Crystal & Space group & System & Theory & Mean transverse normal strain [%] \\
\hline
hexagonal AlMoB$_4$ & P6/mmm & -0.8% uniaxial deformation along [1$\bar{1}$00] & DFT (PBEsol) & 0.153 \\
tetragonal PbSn$_2$Si$_5$ & P$\bar{4}$2m & -1.5% uniaxial deformation along [001] & r2SCAN meta-GGA & 0.462 \\
wurtzite BeO & - & -1% uniaxial deformation along [1$\bar{1}$00] & r2SCAN meta-GGA & 0.192 \\
tetragonal Ta$_4$N$_3$ & I4/mmm & +2.4% uniaxial deformation along [001] & r2SCAN meta-GGA & -0.481 \\
fct PtCo & - & +1.2% uniaxial deformation along [110] & r2SCAN meta-GGA & -0.460 \\
rhombohedral SnNa$_2$TeO$_6$ & R3 & +2% uniaxial deformation along [0001] & r2SCAN meta-GGA & -0.165 \\
TiMo3Si2C6 & P3m1 & +1.5% uniaxial strain along [0001] & r2SCAN meta-GGA & -0.439 \\
Mg2HfTiO6 & R3 & +1.5% uniaxial strain along [0001] & r2SCAN meta-GGA & -0.338 \\